When MgCoIrAl in F-43m is calculated with r2SCAN (remark: metallic, and in good metals electrons carry most of the heat), the bulk modulus divided by modulus of rigidity is 1.57, the longitudinal wave velocity is 5.43 km s⁻¹, the transverse sound velocity is 3.19 km s⁻¹, the average sound speed v_avg is 3.53 km s⁻¹, the ΘD is 442 K and the lower limit of lattice thermal conductivity is 1.2 W/mK.

When FrZn4P3 in P4/mmm is calculated with r2SCAN, the ΔHf is -0.40 eV/atom.

We ran r2SCAN shifted to the HSE06 gap on TiNF in P4/nmm and found that its RI at 589 nm (polarization ⊥ c) is 3.54 and its RI at 589 nm (along c) is 2.14.

When Ti5NbFe6 in Immm is calculated with r2SCAN, the volume per atom is 13.7 Å³/atom.

When Pd4P in I4_1/a is calculated with r2SCAN, the bulk elastic modulus is 165 GPa. Experimentally, Pd4P (amorphous) has a bulk modulus of 160 GPa.

We ran HSE06 on Hg2CrF8 in C2/m and found that its largest sphere-integrated Cr moment magnitude is 1.64 Bohr magnetons.

We ran r2SCAN+U shifted to the HSE06 gap on AgCoPO4 in I-4 and found that its RI at 589 nm (polarization ⊥ c) is 1.72 and its RI at 589 nm (along c) is 1.71.

When KHg2RuBr8 in P-1 is calculated with r2SCAN+rVV10, the electron effective mass at 13° from the normal to the ab plane is 3.7 m₀, the effective mass of electrons at an angle of 20° to [110] is 7.5 m₀ and the effective mass of electrons at an angle of 18° to [1−10] is 15 m₀.